Task: estimate the r2SCAN result for F trapped at a vacancy of W in WSi2 (space group I4/mmm) (F next to 1 Si) (remark: not checked against measurements).
Answer: binding energy of interstitial fluorine to the vacancy excluding ZPE (positive for attraction) 4.58 eV and Eb of interstitial F to the vacancy (with ZPE, Eb > 0 for attraction) 4.59 eV